Simulation summary

formula; space group; system; functional; percentage ratio of third-order to harmonic forces under classical thermal sampling; percentage share of four-phonon interactions in the scattering of heat-conducting phonons; percentage of lattice thermal conductivity from wave-like tunnelling
LaYTe₃; No. 63; evaluated at temperature T = 300 K; r2SCAN+rVV10; 19; 14; 10
sodium indate (NaInO₂); No. 166; evaluated at temperature T = 600 K; r2SCAN meta-GGA; 28; 13; 6
manganese orthostannate (Mn₂SnO₄); No. 74; evaluated at temperature T = 300 K; r2SCAN+U; 18; 5; 3
cubic perovskite RbMgF3; Pm-3m; at 600 K; r2SCAN meta-GGA; 25; 18; 14
Ba3FeRhO6; R-3c; at 300 K; r2SCAN+U; 15; 5; 9
BaLu₂O₄; No. 227; evaluated at temperature T = 300 K; r2SCAN meta-GGA; 16; 3; 6
SrSnTe₂; No. 166; evaluated at temperature T = 300 K; r2SCAN+rVV10; 24; 23; 11
SrMg2MoN4; Pmn21; at 600 K; r2SCAN meta-GGA; 21; 7; 10
SrCr₂SnO₆; No. 146; evaluated at temperature T = 300 K; r2SCAN+U; 14; 4; 2
aluminum sulfide (Al₂S₃); No. 141; evaluated at temperature T = 300 K; r2SCAN meta-GGA; 16; 3; 10
clinopyroxene zinc metasilicate; -; evaluated at temperature T = 600 K; r2SCAN meta-GGA; 19; 25; 37
Be₃Mn₄Si₃O₁₂Se; No. 218; evaluated at temperature T = 300 K; r2SCAN+U; 15; 7; 6
BaAl₄Se₇; No. 7; evaluated at temperature T = 300 K; r2SCAN+rVV10; 17; 18; 43
beta-tellurium trioxide; -; evaluated at temperature T = 300 K; r2SCAN meta-GGA; 13; 2; 1
HfSe3; P21/m; at 600 K; r2SCAN+rVV10; 25; 18; 6
In₂O(PO₄); No. 2; evaluated at temperature T = 300 K; r2SCAN meta-GGA; 14; 9; 7
Cr₄GeTe₈; No. 216; evaluated at temperature T = 300 K; r2SCAN+rVV10; 20; 5; 2
gadolinium pyrosilicate (Gd₂Si₂O₇); No. 12; evaluated at temperature T = 300 K; r2SCAN meta-GGA; 14; 16; 4
AgIn4AlSe8; P-42m; at 300 K; r2SCAN+rVV10; 20; 26; 7
X2-scandium oxyorthosilicate; -; evaluated at temperature T = 600 K; r2SCAN meta-GGA; 19; 14; 48
Zn₂SnSe₄; No. 121; evaluated at temperature T = 300 K; r2SCAN+rVV10; 19; 10; 1
Gd₃ZnAlS₇; No. 173; evaluated at temperature T = 600 K; r2SCAN meta-GGA; 25; 14; 32
FeSiP3O11; R-3c; at 600 K; r2SCAN+U; 19; 32; 41
HgAs2O6; P-31m; at 300 K; r2SCAN meta-GGA; 11; 7; 4
strontium thiogallate (SrGa₂S₄); No. 70; evaluated at temperature T = 300 K; r2SCAN meta-GGA; 17; 5; 12
ordered Sn₀.₅Ge₀.₅Se₂; No. 112; evaluated at temperature T = 600 K; r2SCAN+rVV10; 25; 22; 20
VCoGe; F-43m; at 300 K; r2SCAN meta-GGA; 13; 4; 0.00
Rb₃AuGe₄; No. 59; evaluated at temperature T = 300 K; r2SCAN meta-GGA; 23; 17; 16
SnSb₄Te₇; No. 164; evaluated at temperature T = 300 K; r2SCAN+rVV10; 21; 10; 19
κ-Ga2O3; Pna21; at 300 K; r2SCAN meta-GGA; 14; 21; 28
Cu2HgSiS4; I-42m; at 300 K; r2SCAN meta-GGA; 21; 35; 10
In2TeO6; Pnnm; at 600 K; r2SCAN meta-GGA; 19; 8; 7